Simulation summary

crystal, symmetry, case, method, remark, energy relative to the P-3m1 order with 29% unlike pairs [meV/atom]
trigonal Pb₂Bi₂S₅ (lead bismuth sulfide), "P3̄m1, no. 164", "P3̄m1-ordered, unlike-pair fraction 0%", r2SCAN+rVV10, doubtful: it includes the strain energy of another functional's geometry, 163.6
trigonal Ge₂Bi₂S₅, "P3m1, no. 156", "P3m1-ordered, unlike-pair fraction 21%", LDA, doubtful: it includes the strain energy of another functional's geometry, 46.59